Relaxed structures from a DFT study of atomic I adsorbed on Al/Rh-terminated RhAl(110) precovered with 7.9 P per nm²

They can include metastable forms and reference structures, such as a clean host or a free molecule. Learned potentials proposed many of the starting structures, and made any amorphous part.

A slab (Al32IP8Rh32), relaxed in rev-vdW-DF2 with the first 32 atoms held:
73
Lattice="10.3569 0 0 -3.4523 9.7646 0 0 0 25" pbc="T T F"
Rh 0.863 1.221 6
Al 3.452 1.221 6
Rh 6.042 1.221 6
Al 8.631 1.221 6
Al 0 3.662 6
Rh 2.589 3.662 6
Al 5.178 3.662 6
Rh 7.768 3.662 6
Rh -0.863 6.103 6
Al 1.726 6.103 6
Rh 4.315 6.103 6
Al 6.905 6.103 6
Al -1.726 8.544 6
Rh 0.863 8.544 6
Al 3.452 8.544 6
Rh 6.042 8.544 6
Al 0 0 8.114
Rh 2.589 0 8.114
Al 5.178 0 8.114
Rh 7.768 0 8.114
Rh -0.863 2.441 8.114
Al 1.726 2.441 8.114
Rh 4.315 2.441 8.114
Al 6.905 2.441 8.114
Al -1.726 4.882 8.114
Rh 0.863 4.882 8.114
Al 3.452 4.882 8.114
Rh 6.042 4.882 8.114
Rh -2.589 7.324 8.114
Al 0 7.324 8.114
Rh 2.589 7.324 8.114
Al 5.179 7.324 8.114
Rh 0.87 1.24 10.168
Rh 6.04 1.216 10.229
Al 8.613 1.232 10.233
Al -0.014 3.673 10.247
Rh 2.585 3.664 10.183
Al 5.184 3.65 10.234
Rh 7.769 3.666 10.221
Rh -0.866 6.102 10.222
Al 1.717 6.108 10.236
Rh 4.32 6.098 10.188
Al -1.707 8.536 10.234
Rh 0.866 8.548 10.231
Rh 6.039 8.534 10.168
Al 3.475 1.201 10.254
Al 6.912 6.096 10.258
Al 3.435 8.558 10.263
Al 6.891 9.75 12.139
Al 1.718 2.449 12.28
Rh 4.339 2.448 12.313
Rh 9.439 2.418 12.342
Rh 6.056 4.833 12.323
Rh 0.855 4.929 12.338
Al 3.459 4.893 12.288
Rh -2.569 7.296 12.34
Rh 2.568 7.324 12.299
Al 5.191 7.326 12.334
Rh -0.883 9.717 12.333
Rh 4.289 9.761 12.333
Al 6.886 2.411 12.427
Al 0.009 7.333 12.432
Al 8.628 4.875 12.451
Al 1.726 9.75 12.935
P 9.697 1.094 14.269
P -2.222 9.58 14.28
P 3.762 3.401 14.411
P 1.932 4.809 14.425
P 5.137 5.179 14.493
P 3.28 6.629 14.496
P 6.922 7.703 14.564
P 4.952 9.01 14.569
I 1.452 9.715 15.567

A slab (Al32IP8Rh32), relaxed in rev-vdW-DF2 with the first 32 atoms held:
73
Lattice="10.3569 0 0 -3.4523 9.7646 0 0 0 25" pbc="T T F"
Rh 0.863 1.221 6
Al 3.452 1.221 6
Rh 6.042 1.221 6
Al 8.631 1.221 6
Al 0 3.662 6
Rh 2.589 3.662 6
Al 5.178 3.662 6
Rh 7.768 3.662 6
Rh -0.863 6.103 6
Al 1.726 6.103 6
Rh 4.315 6.103 6
Al 6.905 6.103 6
Al -1.726 8.544 6
Rh 0.863 8.544 6
Al 3.452 8.544 6
Rh 6.042 8.544 6
Al 0 0 8.114
Rh 2.589 0 8.114
Al 5.178 0 8.114
Rh 7.768 0 8.114
Rh -0.863 2.441 8.114
Al 1.726 2.441 8.114
Rh 4.315 2.441 8.114
Al 6.905 2.441 8.114
Al -1.726 4.882 8.114
Rh 0.863 4.882 8.114
Al 3.452 4.882 8.114
Rh 6.042 4.882 8.114
Rh -2.589 7.324 8.114
Al 0 7.324 8.114
Rh 2.589 7.324 8.114
Al 5.179 7.324 8.114
Rh 0.864 1.224 10.181
Rh 6.041 1.221 10.219
Al 8.621 1.226 10.237
Rh 2.589 3.658 10.182
Al 5.188 3.656 10.237
Rh 7.768 3.662 10.219
Rh -0.864 6.104 10.221
Al 1.704 6.12 10.248
Rh 4.322 6.106 10.179
Al 6.923 6.095 10.242
Al -1.703 8.527 10.248
Rh 0.864 8.543 10.221
Rh 6.035 8.541 10.179
Al 3.434 8.552 10.242
Al 3.461 1.209 10.255
Al -0.008 3.673 10.255
Al 0.011 0.019 12.234
Al 3.441 4.863 12.235
Rh 7.764 0.053 12.336
Al 1.726 2.441 12.335
Rh 4.344 2.421 12.324
Rh 9.465 2.461 12.324
Rh 6.045 4.829 12.336
Rh 0.848 4.908 12.32
Rh 2.543 7.296 12.327
Al 5.178 7.323 12.26
Rh -2.543 7.351 12.327
Rh -0.848 9.739 12.32
Al 6.905 2.441 12.434
Al -1.708 4.906 12.437
Al 1.708 9.742 12.437
Al 0 7.323 12.999
P 8.949 0.031 14.36
P 4.861 4.852 14.36
P 3.014 6.206 14.372
P 7.344 8.442 14.371
P 1.79 0.474 14.541
P -0.139 1.87 14.532
P 3.592 3.013 14.532
P 1.663 4.409 14.542
I 0 7.324 15.669

A slab (Al32IP8Rh32), relaxed in rev-vdW-DF2 with the first 32 atoms held:
73
Lattice="10.3569 0 0 -3.4523 9.7646 0 0 0 25" pbc="T T F"
Rh 0.863 1.221 6
Al 3.452 1.221 6
Rh 6.042 1.221 6
Al 8.631 1.221 6
Al 0 3.662 6
Rh 2.589 3.662 6
Al 5.178 3.662 6
Rh 7.768 3.662 6
Rh -0.863 6.103 6
Al 1.726 6.103 6
Rh 4.315 6.103 6
Al 6.905 6.103 6
Al -1.726 8.544 6
Rh 0.863 8.544 6
Al 3.452 8.544 6
Rh 6.042 8.544 6
Al 0 0 8.114
Rh 2.589 0 8.114
Al 5.178 0 8.114
Rh 7.768 0 8.114
Rh -0.863 2.441 8.114
Al 1.726 2.441 8.114
Rh 4.315 2.441 8.114
Al 6.905 2.441 8.114
Al -1.726 4.882 8.114
Rh 0.863 4.882 8.114
Al 3.452 4.882 8.114
Rh 6.042 4.882 8.114
Rh -2.589 7.324 8.114
Al 0 7.324 8.114
Rh 2.589 7.324 8.114
Al 5.179 7.324 8.114
Rh 0.872 1.228 10.174
Al 3.465 1.213 10.25
Rh 6.055 1.209 10.227
Al 8.627 1.224 10.24
Rh 2.591 3.665 10.177
Al 5.194 3.652 10.239
Rh 7.772 3.663 10.226
Rh -0.869 6.107 10.232
Al 1.714 6.11 10.242
Rh 4.32 6.106 10.181
Al -1.719 8.537 10.24
Rh 0.865 8.546 10.232
Al 3.436 8.537 10.246
Rh 6.037 8.549 10.182
Al -0.012 3.663 10.256
Al 6.911 6.09 10.255
Al 0.051 0.018 12.24
Al 3.448 4.857 12.224
Al 1.742 2.45 12.303
Rh 4.345 2.407 12.32
Rh 9.449 2.414 12.348
Rh 0.831 4.877 12.329
Al 5.181 7.305 12.268
Rh -0.858 9.737 12.324
Al 6.906 2.42 12.447
Rh 6.027 4.816 12.355
Rh -2.572 7.338 12.353
Al -0.012 7.315 12.443
Rh 2.537 7.282 12.357
Rh 4.322 9.754 12.355
Al 8.62 4.87 12.455
Al 1.731 9.753 12.462
P 4.802 4.818 14.384
P 2.897 6.103 14.375
P 5.337 9.543 14.414
P 1.572 0.355 14.48
P 3.562 2.94 14.529
P 1.597 4.268 14.535
P 7.256 8.229 14.481
P -0.369 1.684 14.552
I 4.072 9.118 16.542

A slab (Al32IP8Rh32), relaxed in rev-vdW-DF2 with the first 32 atoms held:
73
Lattice="10.3569 0 0 -3.4523 9.7646 0 0 0 25" pbc="T T F"
Rh 0.863 1.221 6
Al 3.452 1.221 6
Rh 6.042 1.221 6
Al 8.631 1.221 6
Al 0 3.662 6
Rh 2.589 3.662 6
Al 5.178 3.662 6
Rh 7.768 3.662 6
Rh -0.863 6.103 6
Al 1.726 6.103 6
Rh 4.315 6.103 6
Al 6.905 6.103 6
Al -1.726 8.544 6
Rh 0.863 8.544 6
Al 3.452 8.544 6
Rh 6.042 8.544 6
Al 0 0 8.114
Rh 2.589 0 8.114
Al 5.178 0 8.114
Rh 7.768 0 8.114
Rh -0.863 2.441 8.114
Al 1.726 2.441 8.114
Rh 4.315 2.441 8.114
Al 6.905 2.441 8.114
Al -1.726 4.882 8.114
Rh 0.863 4.882 8.114
Al 3.452 4.882 8.114
Rh 6.042 4.882 8.114
Rh -2.589 7.324 8.114
Al 0 7.324 8.114
Rh 2.589 7.324 8.114
Al 5.179 7.324 8.114
Rh 0.873 1.214 10.178
Rh 6.034 1.226 10.223
Al 8.619 1.218 10.226
Al -0.001 3.667 10.245
Rh 2.584 3.657 10.172
Rh -0.867 6.093 10.232
Al 1.715 6.12 10.218
Rh 4.35 6.108 10.189
Al -1.728 8.54 10.224
Rh 6.034 8.543 10.184
Rh 0.852 8.556 10.21
Al 3.44 8.559 10.236
Al 3.457 1.217 10.253
Al 5.199 3.656 10.274
Rh 7.758 3.674 10.273
Al 6.91 6.081 10.27
Al 3.44 4.879 12.124
Rh 7.745 0.041 12.335
Al 10.351 0.001 12.29
Al 1.731 2.442 12.325
Rh 9.482 2.405 12.271
Rh -2.585 7.34 12.301
Rh 2.514 7.339 12.297
Al 5.141 7.354 12.313
Rh -0.866 9.714 12.318
Rh 4.309 2.402 12.353
Al 6.881 2.417 12.441
Rh 0.853 4.907 12.366
Al -0.029 7.326 12.412
Al -1.686 4.891 12.48
Rh 5.976 4.862 12.503
Al 1.71 9.763 12.455
P 2.467 5.931 14.174
P 4.389 4.728 14.352
P 7.167 8.204 14.426
P 1.631 0.22 14.481
P -0.227 1.641 14.451
P 5.303 9.588 14.463
P 3.325 2.756 14.571
P 1.318 3.976 14.584
I 7.609 4.327 14.965

A slab (Al32P8Rh32), relaxed in rev-vdW-DF2 with the first 32 atoms held:
72
Lattice="10.3569 0 0 -3.4523 9.7646 0 0 0 25" pbc="T T F"
Rh 0.863 1.221 6
Al 3.452 1.221 6
Rh 6.042 1.221 6
Al 8.631 1.221 6
Al 0 3.662 6
Rh 2.589 3.662 6
Al 5.178 3.662 6
Rh 7.768 3.662 6
Rh -0.863 6.103 6
Al 1.726 6.103 6
Rh 4.315 6.103 6
Al 6.905 6.103 6
Al -1.726 8.544 6
Rh 0.863 8.544 6
Al 3.452 8.544 6
Rh 6.042 8.544 6
Al 0 0 8.114
Rh 2.589 0 8.114
Al 5.178 0 8.114
Rh 7.768 0 8.114
Rh -0.863 2.441 8.114
Al 1.726 2.441 8.114
Rh 4.315 2.441 8.114
Al 6.905 2.441 8.114
Al -1.726 4.882 8.114
Rh 0.863 4.882 8.114
Al 3.452 4.882 8.114
Rh 6.042 4.882 8.114
Rh -2.589 7.324 8.114
Al 0 7.324 8.114
Rh 2.589 7.324 8.114
Al 5.179 7.324 8.114
Rh 0.864 1.22 10.185
Rh 6.04 1.22 10.224
Al 8.621 1.224 10.238
Rh 2.588 3.662 10.185
Al 5.188 3.658 10.238
Rh 7.769 3.662 10.224
Rh -0.863 6.102 10.224
Al 1.719 6.111 10.239
Rh 4.317 6.108 10.183
Al 6.917 6.094 10.249
Al -1.719 8.536 10.239
Rh 0.863 8.545 10.224
Rh 6.04 8.539 10.183
Al 3.44 8.553 10.249
Al 3.458 1.216 10.253
Al -0.005 3.666 10.253
Al 0.011 0.015 12.249
Al 3.442 4.868 12.249
Rh 7.777 0.052 12.344
Al 1.726 2.441 12.321
Rh 4.336 2.428 12.328
Rh 9.474 2.454 12.328
Rh 6.033 4.83 12.344
Rh 0.843 4.899 12.33
Rh -2.544 7.349 12.345
Rh 2.544 7.298 12.345
Al 5.178 7.323 12.259
Rh -0.843 9.748 12.33
Al 5.178 0 12.443
Al 6.905 2.441 12.439
Al -1.726 4.883 12.443
Al 0 7.323 12.44
P 4.869 4.892 14.389
P 2.995 6.221 14.388
P 7.363 8.426 14.387
P 5.489 9.755 14.389
P 1.788 0.474 14.533
P -0.144 1.845 14.533
P 3.597 3.038 14.533
P 1.665 4.409 14.534
